Simulation summary

## NaAcS2 [R-3m]
r2SCAN+rVV10 results
formation energy: -2.1 eV/atom

## Cd2Sb2AsI [C2/c]
DFT-HSE06 results
calculated band gap: 1.1 eV

## Ba2RuGe3 [P-62m]
r2SCAN+rVV10 results
formation energy: -0.5 eV/atom

## Be2TiN2 [P63/mmc]
r2SCANh results
calculated least direct gap: 1.77 eV
density: 4.16 g/cm³
energy above competing phases: 74 meV/atom

## CaNi8Zn14 [C2/m]
DFT-r2SCAN results
magnetic moment: 0.0 μB/atom

## LuAM (Lu4Al2O9)
an estimate of Ce³⁺'s light (r2SCAN+U ΔSCF and a learned potential's force constants, scaled to measurement) results
estimated energy of Ce³⁺'s 5d-4f emission: 2.91 eV

## TlTiS4 [P21/c]
r2SCAN+rVV10 results
density: 4.44 g/cm³
energy above competing phases: -4 meV/atom
cohesive energy: 4.17 eV/atom

## Ag3CdO4 [P-43n]
DFT-r2SCAN results
magnetic moment: 0.0 μB/atom